Simulation summary

A surface Mo atom (bonded to 10 Mo, and to C and Al of the adsorbate; 0.1 Å above the adsorbate-free surface's top heavy atom) beside the adsorbed product of the step AlMe* → Al* + Me* (earlier: AlMe3 monomer dissociates at its bond to Me, then the fragment gives Me to the face) on bare Mo(110) surface (0.89 nm⁻² coverage) was studied in RPBE ΔSCF on r2SCAN+rVV10 geometries (remark: its lab check passed, but had no case like this; the product may have lower forms), where its Mo 3d5/2 XPS peak position on a Fermi-referenced binding-energy scale calibrated with one measured line equals 227.82 eV and its binding energy offset of the molybdenum 3d5/2 photoemission peak from the substrate's own peak equals -0.07 eV.